[HSE06//r2SCAN+rVV10] HF-covered 4H-SiC(112̄0) (11.2 HF per nm², starting from the bare surface), removal of one surface atom as SiF3(g), surface unit cell of 1.07 nm² (remark: not checked against measurements; a rebuilt layer, which a real surface needn't reach; an upper bound): ΔE_rem (minimum over sites found, any ligands supplied by the surface) = 4.03 eV
[HSE06//r2SCAN+rVV10] Cl-passivated Ge(100)-(2×1), one Cl per dimer atom, with 1.6 O per nm² adsorbed, removal of one surface atom as GeCl(g), surface unit cell of 1.28 nm² (remark: not checked against measurements; a rebuilt layer, which a real surface needn't reach; an upper bound): ΔE_rem (minimum over sites found, any ligands supplied by the surface) = 4.00 eV
[rev-vdW-DF2//r2SCAN+rVV10] GaN (101̄0) slab with every top Ga bonded to one OH and every top N to one H, plus 2.0 adsorbed HCl per nm², removal of one surface atom as NH3(g), surface unit cell of 0.99 nm² (remark: not checked against measurements; an upper bound): ΔE_rem (minimum over sites found, any ligands supplied by the surface) = 0.36 eV